DFT results

r²SCAN molecular dynamics gives the recoil ejection of SiF from the surface of H-terminated Si(100)-(2×1) (initially one H per dimer atom) with 1.7 H atoms per nm² replaced by F (kick along the outward normal to the group SiF as a whole, which has 3 Si-Si bonds to the surface and whose Si lies 1.51 Å below the highest atom, 1.18 nm² cell at 0 K, one trajectory after a recoil of 8.683 eV) a magnetic moment within the SiF's atomic spheres (at 101.8 fs) of 0.00 μB and a magnetic moment within the SiF's atomic spheres (at 128.8 fs) of 0.23 μB.